Calculated properties

PET-OMat-S (machine-learned potential) gives tetragonal As3CuZr2 (P-4m2) a formation energy of -0.7 eV per atom.

r2SCAN+SOC predicts that rhombohedral AgBa2Br6Rb (R3) has a formation energy of -2.0 eV per atom.

PET-OMAD-S (machine-learned potential) predicts that In2Ga2AlAs5 (R3m) has a formation energy of -0.3 eV per atom.

HSE06+D3(BJ) predicts that monoclinic S4SeZr (P2/m) has a formation energy of -0.8 eV per atom.

r2SCAN+rVV10 gives tetragonal CrMoNi8 (P4/m) a formation energy of 0.0 eV per atom.

PET-OMat-S (machine-learned potential) gives orthorhombic Nb2SbTi (Ama2) a formation energy of -0.3 eV per atom.

DFT (PBEsol) gives tetragonal As2CaRhRu (I-4m2) a formation energy of -0.7 eV per atom.

DFT (r2SCAN) gives orthorhombic Hf2N (Pnnm) a formation energy of -1.4 eV per atom.